crystal & space group & system & theory & remark & result \\
\hline
RbKAuAs & Ama2 & - & r2SCAN & - & lattice constant a 6.398 Å; lattice constant b 7.684 Å; lattice constant c 10.20 Å \\
RhSi$_3$As$_2$ & P1 & - & HSE06 & doubtful & theoretical widest gap near the Fermi level 0.999 eV; theoretical gap between filled and empty levels 0.999 eV \\
TaTi$_5$Fe$_2$ & P-4m2 & - & HISS & doubtful: it relaxed to a cell whose proportions differ from the given one's by over 8% & density of states within about 0.4 eV of the Fermi level 0.804 states/eV per atom; energy of mixing from Ta3Fe and Ti3Fe in the Pm-3n structure -40.3 meV/atom \\
Ba3TcO6 & C2/m & (010) surface, 6.0 Å film & r2SCAN & - & surface energy 0.57 J/m2 \\